DFT results

## ordered Na0.25Li0.75BeSb in I4mm, no. 107
DD-RSH-CAM results
theoretical band gap: 1.1 eV

## K2MgSnTe4 in I-42m, no. 121, (100) facet, 8.6 Å film
r2SCAN results
theoretical band gap: 1.8 eV

## MgIn2 in P-62m, no. 189, (10-10) facet, 9.7 Å film
SG4 results
theoretical band gap: 0.0 eV

## CaTi2Ga4 in I4/mmm, no. 139
LDA results
theoretical band gap: 0.0 eV

## CrB-type YGe, (110) facet, 3.9 Å film
PBEsol results
theoretical band gap: 0.0 eV
experimental value: bulk YGe (Cmcm): band gap = 0 eV (metallic, no gap)

## ordered Mg0.2Cd0.8Se in Cm, no. 8, (010) facet, 8.6 Å film
r2SCAN+D4 results
theoretical band gap: 2.1 eV

## VMoAs4 in Cm, no. 8, (010) facet, 6.5 Å film
r2SCAN+SOC results
theoretical band gap: 0.0 eV

## Zr4AuGe in P4/mcc, no. 124
LDA results
theoretical band gap: 0.0 eV